DFT results

Calculations on the recoil ejection of F from the surface of F-substituted Cl:Si(100)-(2×1) (0.8 F/nm² replacing Cl, originally one Cl per dimer atom) (individual trajectory of fluorine recoiling perpendicularly outward from 0.44 Å below the slab's highest atom, initial kinetic energy 6.88 eV, 1 F–Si bond to the surface, 0 K, 1.18 nm² cell) with r2SCAN molecular dynamics yield a local magnetic moment in the atomic spheres of the F at 6.75 fs of 0.00 μ_B, a local magnetic moment in the atomic spheres of the F at 14.91 fs of 0.00 μ_B, a local magnetic moment in the atomic spheres of the F at 25.34 fs of 0.00 μ_B, a local magnetic moment in the atomic spheres of the F at 36.36 fs of 0.47 μ_B and a local magnetic moment in the atomic spheres of the F at 52.53 fs of 0.55 μ_B.

Calculations on the recoil ejection of F from the surface of pristine TiN(100) after an uptake of 22.4 F atoms nm⁻² (5.929 eV F recoil perpendicular to and away from the surface, outermost site, 1 F–Ti surface bond, cell area 0.71 nm², 0 K, one run) with r2SCAN molecular dynamics yield a local magnetic moment in the atomic spheres of the F at 7.34 fs of 0.00 μ_B, a local magnetic moment in the atomic spheres of the F at 16.66 fs of 0.00 μ_B, a local magnetic moment in the atomic spheres of the F at 29.38 fs of 0.33 μ_B, a local magnetic moment in the atomic spheres of the F at 42.86 fs of 0.51 μ_B and a local magnetic moment in the atomic spheres of the F at 59.7 fs of 0.58 μ_B.

With r2SCAN molecular dynamics, we obtain for the recoil ejection of F from the surface of rearranged form of amorphous SiO2 with OH, then modified (added HF: 0.7 per nm²) (individual trajectory of fluorine recoiling perpendicularly outward from 1.47 Å below the slab's highest atom, initial kinetic energy 9.178 eV, 1 F–Si bond to the surface, 0 K, 1.45 nm² cell) (remark: a learned potential made the glass) a local magnetic moment in the atomic spheres of the F at 5.75 fs of 0.00 μ_B, a local magnetic moment in the atomic spheres of the F at 12.3 fs of 0.00 μ_B, a local magnetic moment in the atomic spheres of the F at 18.69 fs of 0.00 μ_B, a local magnetic moment in the atomic spheres of the F at 27.52 fs of 0.41 μ_B, a local magnetic moment in the atomic spheres of the F at 38.02 fs of 0.53 μ_B and a local magnetic moment in the atomic spheres of the F at 50.02 fs of 0.53 μ_B.